Calculations on CoP2O6 in C2/c (at 300 K) with r2SCAN+U yield a 4ph percentage of the scattering rate of heat-carrying modes of 20 and a percentage contribution of tunneling to thermal conductivity of 19.
Calculations on FO3Tc in #14 (at 300 K) with r2SCAN+rVV10 yield a 4ph percentage of the scattering rate of heat-carrying modes of 14 and a percentage contribution of tunneling to thermal conductivity of 11.
With r2SCAN+rVV10, we obtain for CH4LiN3 in #14 (at 300 K) a 4ph percentage of the scattering rate of heat-carrying modes of 10 and a percentage contribution of tunneling to thermal conductivity of 9.
Calculations on Gd(SO4)(OH) in P21/c (at 300 K) with r2SCAN meta-GGA yield a 4ph percentage of the scattering rate of heat-carrying modes of 8 and a percentage contribution of tunneling to thermal conductivity of 14.
Calculations on AgNi(SO4)2 in P-1 (at 300 K) with r2SCAN+U yield a 4ph percentage of the scattering rate of heat-carrying modes of 19 and a percentage contribution of tunneling to thermal conductivity of 30.
Calculations on C2Ca6CoN7 in #18 (at 600 K) with r2SCAN meta-GGA yield a 4ph percentage of the scattering rate of heat-carrying modes of 11.
Calculations on Y2Mo4O15 in P21/c (at 300 K) with r2SCAN meta-GGA yield a 4ph percentage of the scattering rate of heat-carrying modes of 9 and a percentage contribution of tunneling to thermal conductivity of 30.
Calculations on CaCrO10Si4 in #130 (at 300 K) with r2SCAN+U yield a 4ph percentage of the scattering rate of heat-carrying modes of 16 and a percentage contribution of tunneling to thermal conductivity of 34.
Calculations on BaSr(CO3)2 in C2/c (at 300 K) with r2SCAN meta-GGA yield a 4ph percentage of the scattering rate of heat-carrying modes of 13 and a percentage contribution of tunneling to thermal conductivity of 20.
Calculations on SrSeO4 in Cmcm (at 300 K) with r2SCAN meta-GGA yield a 4ph percentage of the scattering rate of heat-carrying modes of 12 and a percentage contribution of tunneling to thermal conductivity of 5.
Calculations on Pr(SO4)(OH) in P21/c (at 300 K) with r2SCAN meta-GGA yield a 4ph percentage of the scattering rate of heat-carrying modes of 8 and a percentage contribution of tunneling to thermal conductivity of 13.
With r2SCAN meta-GGA, we obtain for AlNbO6Sr2 in #225 (at 600 K) a 4ph percentage of the scattering rate of heat-carrying modes of 27 and a percentage contribution of tunneling to thermal conductivity of 23.